formula  system  functional  remark  Bader atomic charge q(W) in the electronic ground state [e]  Bader atomic charge q(W) in the core-hole final state, hole charge counted [e]
adsorbate-free W(110)  surface W atom (bonded to 10 W, and to 3 C of the adsorbate; 0.1 Å above the adsorbate-free surface's top heavy atom) beside intact adsorbed Ru(EtCp)2, coverage 0.88 × 10¹⁴ cm⁻²  r2SCAN on r2SCAN+rVV10 geometries  partly dissociated, with a bond stretched by over 18%  0.39  -0.21